* tetragonal Pb2Cl5F (No. 107): PET-MAD-S 1.6 (machine-learned potential) E_f -1.18 eV atom⁻¹
* rhombohedral Ag3Ir2 (No. 166): PBEsol single-crystal elastic constant C33 290.1 GPa, single-crystal elastic constant C44 45.39 GPa, isotropic Poisson ratio (VRH) 0.345, speed of sound (longitudinal, polycrystalline) 4.441 km s⁻¹, shear sound speed (polycrystalline) 2.161 km s⁻¹, Debye temperature from elastic constants 290.8 K
* cubic PtCo3 (No. 221): MGGAC net magnetic moment μ 1.53 μB/atom
* tetragonal ScInTe (No. 129): r2SCAN calculated E_gap 0.00 eV